Calculated properties

Compound & Symmetry & Method & Result \\
\hline
Rb3Na2LiI6 & C2/m & r2SCAN+rVV10 & calculated direct band gap with SOC 3.98 eV \\
CsTiSe3 & P-1 & HSE06 & calculated bandgap 1.53 eV \\
W8Ru & I4/mmm & r2SCAN & average net Bader charge per W atom 0.09 e; average net Bader charge per Ru atom -0.75 e \\
Bi2OS2 & C2/m & r2SCAN+rVV10 & elastic tensor component C46 -8.5 GPa \\
C10H16N2O8Pd & P1 & r2SCAN+rVV10 & occupation n_2p per C atom 2.5; barycentre of the filled part of the C 2p band referenced to the valence band edge E_v -5.61 eV; occupation n_2p per O atom 4.7; barycentre of the filled part of the O 2p band referenced to the valence band edge E_v -4.27 eV \\
Ba2Ag3Au4In & P-4m2 & r2SCAN & worst-axis ρ_0λ 44.8 ×10⁻¹⁶ Ω m² \\
ZrPd2Al3 & P6/mmm & r2SCAN & V/N 16.4 Å³/atom \\
Y3Se4 & I4/mmm & r2SCAN+rVV10 & first-neighbor distance r(Y–Se) 2.83 Å \\
Pb(SH)2 & Pm & r2SCAN & valence band DOS mass 0.52 m0; effective density of states in the valence band at 300 K 9.4e+18 cm⁻³; E(VB) − E(VB−1) 0.20 eV \\
AgGa2Se4 & P-42m & r2SCAN+rVV10 & partial DOS of Ag 4d states at E_F per eV and Ag atom 0.35; partial DOS of Ga 4s states at E_F per eV and Ga atom 0.005; partial DOS of Ga 4p states at E_F per eV and Ga atom 0.032; partial DOS of Se 4p states at E_F per eV and Se atom 0.71 \\
TiPd2Ag & P4/mmm & r2SCAN & electric field gradient (EFG) V_zz at titanium nuclei 2.75 ×10²¹ V/m²; quadrupole asymmetry parameter for titanium 0.00; modulus of the titanium nuclear quadrupole coupling e²Qq/h 16.4 MHz; highest NQR transition frequency for Ti 3.52 MHz; electric field gradient (EFG) V_zz at palladium nuclei -5.04 ×10²¹ V/m²; quadrupole asymmetry parameter for palladium 0.00 \\
K3Bi & P63cm & r2SCAN+rVV10 & effective mass of electrons 0.12 m0 \\